Simulation summary

Crystal	Symmetry	Case	Functional	Remark	Result
Zr4NO	No. 109	uniaxially strained by -1% along [001]	MACE-MPA-0 (machine-learned potential)	-	E(ε) − E(0) 1.079 meV atom⁻¹; applied uniaxial stress (σ > 0 for tension) -2.104 GPa
ordered Sn0.5Si0.5O2	No. 9	under +4.5% shear between [001] and [010]	rigid-ion Morse (force field)	doubtful: it relaxed to a cell whose proportions differ from the given one's by over 8%	E(ε) − E(0) -0.612 meV atom⁻¹; shear stress -0.176 GPa
CuPtZr4	No. 97	-1% (100) biaxial strain	EAM (force field)	-	E(ε) − E(0) 0.724 meV atom⁻¹; ⟨σ∥⟩ (tension positive) -0.607 GPa
AlCo3Ti2	No. 123	-1.5% (001) biaxial strain	DFT-PBEsol	doubtful	E(ε) − E(0) 5.180 meV atom⁻¹
CoHgC4N4Se4	No. 82	+0.8% (001) biaxial strain	PET-OMat-S+D3(BJ) (machine-learned potential)	doubtful: it relaxed to a cell whose proportions differ from the given one's by over 8%	E(ε) − E(0) 0.165 meV atom⁻¹; ⟨σ∥⟩ (tension positive) 0.156 GPa
γ-Si3N4	-	-1.5% (111) biaxial strain	GFN1-xTB (tight binding)	-	E(ε) − E(0) 7.608 meV atom⁻¹; ⟨σ∥⟩ (tension positive) -9.246 GPa
Pt2RhFe5	No. 139	(001) biaxial strain, ε∥ = +2%, ε⊥ = 0	MACE-MPA-0 (machine-learned potential)	-	E(ε) − E(0) 13.09 meV atom⁻¹; ⟨σ∥⟩ (tension positive) 7.492 GPa
SrB2S4	No. 148	(0001) biaxial strain, ε∥ = +3%, ε⊥ = 0	MACE-MPA-0 (machine-learned potential)	-	E(ε) − E(0) 11.87 meV atom⁻¹; ⟨σ∥⟩ (tension positive) 2.515 GPa
TlY2CsTe4	No. 187	-1.2% (0001) biaxial strain	DFT-PBEsol	-	E(ε) − E(0) 1.911 meV atom⁻¹; ⟨σ∥⟩ (tension positive) -0.682 GPa
Al4V5	No. 139	+1% (110) biaxial strain	MACE-MPA-0 (machine-learned potential)	-	E(ε) − E(0) 1.620 meV atom⁻¹; ⟨σ∥⟩ (tension positive) 1.785 GPa
TaLa2NaO6	No. 14	+1.6% (100) biaxial strain	DFT-r2SCAN	-	E(ε) − E(0) 4.159 meV atom⁻¹; ⟨σ∥⟩ (tension positive) 3.142 GPa
Sc2BiSbSe6	Cm	+4.5% shear strain between [001] and [010]	MACE-MPA-0+D3(BJ) (machine-learned potential)	-	E(ε) − E(0) 4.242 meV atom⁻¹; shear stress 1.202 GPa
CdHgS2	Pna21	-1.5% biaxial strain in the (001) plane	Stillinger-Weber (force field)	-	E(ε) − E(0) 4.588 meV atom⁻¹; ⟨σ∥⟩ (tension positive) -1.990 GPa
NbTaSrBa3O9	No. 156	+3% (0001) biaxial strain	DFT-HSE06	doubtful: two programs disagree under PBEsol	E(ε) − E(0) 15.72 meV atom⁻¹
Ti4NiAg	P4/mmm	-2% biaxial strain in the (110) plane	PET-OMat-S (machine-learned potential)	-	E(ε) − E(0) 7.438 meV atom⁻¹; ⟨σ∥⟩ (tension positive) -3.748 GPa
BiAgRb2Br6	No. 225	ε = +2% along [111], all other strain components zero	PET-OMat-S (machine-learned potential)	-	E(ε) − E(0) 1.291 meV atom⁻¹; applied uniaxial stress (σ > 0 for tension) 0.554 GPa
ZrNb2SeTe5	No. 156	(0001) biaxial strain, ε∥ = +2.4%, ε⊥ = 0	rev-vdW-DF2	doubtful	E(ε) − E(0) 10.87 meV atom⁻¹
Co3Pu	No. 166	+1.5% (0001) biaxial strain	PET-OMat-S (machine-learned potential)	-	E(ε) − E(0) 5.283 meV atom⁻¹; ⟨σ∥⟩ (tension positive) 3.820 GPa
HgCu2SiO4	No. 31	uniaxially strained by -0.75% along [010]	DFT-PBEsol	-	E(ε) − E(0) 0.235 meV atom⁻¹; applied uniaxial stress (σ > 0 for tension) -0.498 GPa
TaAsP	P2/c	+1.6% uniaxial strain along [010], other dimensions held	DFT-r2SCAN	-	E(ε) − E(0) 3.405 meV atom⁻¹; applied uniaxial stress (σ > 0 for tension) 4.092 GPa
B2 GaCo	No. 221	+1.5% (111) biaxial strain	PET-OMat-S (machine-learned potential)	-	E(ε) − E(0) 5.483 meV atom⁻¹; ⟨σ∥⟩ (tension positive) 4.780 GPa
GaAs5Se6Te3	No. 156	+1.5% (0001) biaxial strain	r2SCAN+D3(BJ)	-	E(ε) − E(0) 3.650 meV atom⁻¹; ⟨σ∥⟩ (tension positive) 1.610 GPa
Sn3S	No. 25	+3% (001) biaxial strain	DFT-PBEsol	-	E(ε) − E(0) 13.75 meV atom⁻¹; ⟨σ∥⟩ (tension positive) 2.763 GPa
orthorhombic BeSiN2	No. 33	uniaxially strained by -0.8% along [010]	DFT-PBEsol	-	E(ε) − E(0) 0.755 meV atom⁻¹; applied uniaxial stress (σ > 0 for tension) -3.483 GPa
Ni4PtFe	No. 12	under +1.8% shear between [001] and [010]	PET-OMat-S (machine-learned potential)	-	E(ε) − E(0) 1.553 meV atom⁻¹; shear stress 2.344 GPa
Fe6Mn	No. 12	uniaxially strained by +1% along [010]	MEAM (force field)	not the ground state	E(ε) − E(0) 0.444 meV atom⁻¹; applied uniaxial stress (σ > 0 for tension) 1.205 GPa
CaOF	C2/m	+3.6% biaxial strain in the (001) plane, other dimensions held	DFT-HSE06	doubtful: two programs disagree under PBEsol	E(ε) − E(0) 19.77 meV atom⁻¹
Hg4ZnSe2Te3	No. 119	+1% (001) biaxial strain	DFT-r2SCAN	-	E(ε) − E(0) 0.819 meV atom⁻¹; ⟨σ∥⟩ (tension positive) 0.416 GPa
ZnNi3La2Sb4	No. 115	uniaxially strained by +0.5% along [110]	DFT-PBEsol	-	E(ε) − E(0) 0.007 meV atom⁻¹; applied uniaxial stress (σ > 0 for tension) 0.365 GPa
AgCu4Ir	No. 156	uniaxially strained by +1% along [11-20]	HISS	-	E(ε) − E(0) 0.073 meV atom⁻¹; applied uniaxial stress (σ > 0 for tension) 1.019 GPa
Al6NiRhCo4	No. 44	uniaxially strained by -1% along [001]	DFT-r2SCAN	doubtful	E(ε) − E(0) 1.075 meV atom⁻¹; applied uniaxial stress (σ > 0 for tension) -2.617 GPa
Ga2Al2S5Se	No. 5	(001) biaxial strain, ε∥ = +1.5%, ε⊥ = 0	DFT-r2SCAN	doubtful: two programs disagree under PBEsol	E(ε) − E(0) 5.766 meV atom⁻¹